Calculated properties

Compound & Symmetry & Method & Nearest-neighbour bond length d(Co–C) [angstrom] & Nearest-neighbour bond length d(La–C) [angstrom] & Nearest-neighbour bond length d(La–Pd) [angstrom] \\
\hline
tetragonal La$_2$CoPdC & P4/mmm & r2SCAN & 1.81 & 2.66 & 3.22 \\